First-principles data

When MoF6 adsorbed on Mo(110) already carrying 5.3 CO adsorbates per square nanometre (surface cell area 1.12 nm²) is calculated with rev-vdW-DF2 (remark: the layer rearranges into a higher form than its reference, and a lower one may exist; an adsorbed state may be short-lived), the shortest F–Mo bond length between adsorbate and surface is 2.11 Å and the max. Mo-F bond length (adsorbate) is 2.06 Å.